DFT results

| Crystal | Symmetry | System | Functional | Result |
|---|---|---|---|---|
| SiSSe | C2/m | As substituting for S, 25% As | HISS | computed largest gap near EF 2.006 eV; computed occupied-unoccupied gap 2.006 eV; M_tot per cell 1 μB; largest local magnetic moment (spin contribution) 0.407 μB |
| Cu3Au-type TiIr3 | - | - | DFT (LDA) | DOS near EF (about ±0.4 eV) 0.739 states/eV per atom |
| body-centered tetragonal Sn | I4/mmm | (1 0 1) face, 12.8 Å thick film | DFT-HSE06 | DOS near EF (about ±0.2 eV) 0.482 states/eV per atom |
| Be2CdSe3 | Fdd2 | (0 1 0) face, 11.6 Å thick film | DFT-PBEsol | EA 3.3 eV |